First-principles data

Task: estimate the LDA result for TiSnTaS6 [R3] (remark: doubtful: it includes the strain energy of another functional's geometry).
Answer: formation energy -1.00 eV/atom

Task: estimate the PET-MAD-S 1.6 (machine-learned potential) result for TeSe5 [C2].
Answer: formation energy 0.00 eV/atom

Task: estimate the PBE result for ordered Al0.5Ga0.5As [P4/mmm].
Answer: formation energy -0.12 eV/atom

Task: estimate the SCAN result for In2Ga2MgCdO8 [Cm] (remark: doubtful: it includes the strain energy of another functional's geometry).
Answer: formation energy -2.01 eV/atom

Q: What does PBEsol give for SnSi2Ge3 [P3m1]?
A: The formation energy is 0.07 eV/atom.

Q: What does PBEsol give for CoCu [P2/m]?
A: The formation energy is 0.14 eV/atom.

Q: What does PBE give for ordered Cu2ZnHf0.5Ti0.5Se4 [C2]?
A: The formation energy is -0.64 eV/atom.

Task: estimate the MS2 result for Si2GeSn [Cm] (remark: doubtful: it includes the strain energy of another functional's geometry).
Answer: formation energy 0.12 eV/atom

Q: What does PET-OMAD-S (machine-learned potential) give for Zr3WRu2Si3 [Amm2]?
A: The formation energy is -0.87 eV/atom.

Q: What does MACE-MPA-0 (machine-learned potential) give for Mg2BiSbN4 [I-4m2]?
A: The formation energy is 0.01 eV/atom.

Task: estimate the LDA result for nickel diantimonide [Pnnm].
Answer: formation energy -0.15 eV/atom
Measurements on NiSb2 (Pnnm) find a formation enthalpy of -74.1 kJ/mol (ε).

Q: What does SevenNet-l3i5 (machine-learned potential) give for InVC2 [P3m1]?
A: The formation energy is 0.61 eV/atom.

Q: What does r2SCAN+rVV10 give for Mg5CdPb6O12 [I4mm]?
A: The formation energy is -1.71 eV/atom.

Q: What does PET-OMat-S (machine-learned potential) give for tetragonal thallium monoselenide?
A: The formation energy is -0.29 eV/atom.
When TlSe (I4/mcm) is measured, the formation enthalpy is -0.318 eV/atom (298 K).

Task: estimate the PBEsol+D3 result for ordered Cs0.25K0.75HgSb [P2/m] (remark: doubtful: it relaxed to a cell whose proportions differ from the given one's by over 8%).
Answer: formation energy -0.38 eV/atom

Task: estimate the SevenNet-l3i5 (machine-learned potential) result for calcium sulfate [F-43m].
Answer: formation energy -2.10 eV/atom
As measured, CaSO4 (Cmcm) has a formation enthalpy of -1434.5 kJ/mol (298 K, anhydrous).

Q: What does PBE give for RuFe2 [Fmmm]?
A: The formation energy is 0.18 eV/atom.

Task: estimate the PBE result for PbGe2C [P-6m2].
Answer: formation energy 0.65 eV/atom

Q: What does WC give for MoSi3C4 [P3m1] (remark: doubtful: it includes the strain energy of another functional's geometry)?
A: The formation energy is 0.01 eV/atom.

Q: What does MACE-MPA-0 (machine-learned potential) give for ordered Ge0.5Sn0.5TiO4 [R3m]?
A: The formation energy is -2.36 eV/atom.

Q: What does PBEsol give for vacancy-ordered double perovskite cesium hexabromoplatinate [Fm-3m]?
A: The formation energy is -1.22 eV/atom.

Task: estimate the PBEsol result for WTiC2 [P-6m2].
Answer: formation energy -0.39 eV/atom

Task: estimate the optB86b-vdW result for ordered Sn0.5Ge0.5 [Fmmm] (remark: doubtful: it includes the strain energy of another functional's geometry).
Answer: formation energy 0.10 eV/atom

Task: estimate the PET-OMat-S+D3(BJ) (machine-learned potential) result for AlB2P2As [Imm2].
Answer: formation energy -0.17 eV/atom

Task: estimate the LDA result for Fe2P-type Pt2Ge (remark: doubtful: it includes the strain energy of another functional's geometry).
Answer: formation energy -0.36 eV/atom

Task: estimate the PBEsol result for ordered Ge1.5Si1.5N4 [Imm2] (remark: doubtful: it includes the strain energy of another functional's geometry).
Answer: formation energy -0.63 eV/atom

Task: estimate the SevenNet-0 (machine-learned potential) result for a sheet of Ga4Te3Se.
Answer: formation energy -0.44 eV/atom

Task: estimate the PBE result for Cu6HfFeSb4 [I4mm].
Answer: formation energy 0.05 eV/atom

Task: estimate the PBE result for Hf2NiPtGe2 [P-4m2] (remark: doubtful: it includes the strain energy of another functional's geometry).
Answer: formation energy -0.88 eV/atom

Q: What does PBE give for Al6P2NAs3 [P31m]?
A: The formation energy is -0.57 eV/atom.

Task: estimate the PBEsol result for ordered W0.5Mo0.5N [P3m1].
Answer: formation energy -0.25 eV/atom

Q: What does PET-MAD-S 1.6 (machine-learned potential) give for Ag3AuIn4N4I4 [C2]?
A: The formation energy is 0.09 eV/atom.